Calculations on anatase titania (#141) (pressure: 4.5 GPa) with PW91 (remark: doubtful: it includes the strain energy of another functional's geometry) yield a H − H(Fd-3m) of -386.0 meV atom⁻¹.